DFT results

hybrid DFT (HSE06) run on monoclinic SnGeO4 (#14) finished: enthalpy of formation = -1.65 eV per atom
DD-RSH-CAM run on beta-LiGaO2 finished: bandgap calculated with the DD-RSH-CAM functional = 7.17 eV; vs experiment: band gap = 5.6 eV (orthorhombic)
DFT (r2SCAN) run on (001)-oriented orthorhombic Mn8Si2B3 surface (#59) finished: work function = 4.86 eV
DFT (r2SCAN) run on orthorhombic Ru2P (#62) finished: magnetic moment = 0.32 μB per atom